Computed values

Sr4Te3 (R-3m); r²SCAN (remark: without LO-TO splitting); highest optical phonon frequency at Γ: 151 1/cm
InHCl (I4/mmm), at 6 GPa; LDA (remark: without LO-TO splitting); highest optical phonon frequency at Γ: 3911 1/cm
CdIr2Y2 (Immm); PET-OMat-S (machine-learned potential) (remark: without LO-TO splitting); highest optical phonon frequency at Γ: 185 1/cm
AuPtSr4 (P4/mmm); PBEsol (remark: without LO-TO splitting); highest optical phonon frequency at Γ: 143 1/cm